First-principles data

ZrSnTe (space group P4/nmm) was studied in the bands' velocities (r²SCAN, with PBEsol's spin-orbit correction), where its r²SCAN intraband plasma frequency with spin-orbit coupling correction, if any equals 1.91 eV.
the tetragonal SrLiN(101) surface (space group P4₂/mmc) was studied in r²SCAN+rVV10 (remark: may be polar), where its γ_surf equals 0.95 J m⁻².
Within DFT (r2SCAN), orthorhombic Ni₅BaSb₃ (space group Cmcm) is found to have a mass density of 8.02 g/cm³, a decomposition energy ΔE_d (compound minus competing phases) of 12 meV per atom, an atomization energy per atom of 4.04 eV/atom and a density of states at the Fermi level of 0.55 per eV per atom.
Within G₀W₀@r²SCAN, orthorhombic SnAg₃Mg (space group Cmcm) is found to have a G0W0 electron lifetime at 2 eV of 14.2 fs, a G0W0 electron inelastic mean free path at 2 eV of 13.4 nm, a G0W0 electron inelastic mean free path at 5 eV of 3.26 nm, a τ_h at 2 eV (G₀W₀) of 11.0 fs and an inelastic mean free path (IMFP) of 2 eV holes from G₀W₀ of 9.4 nm.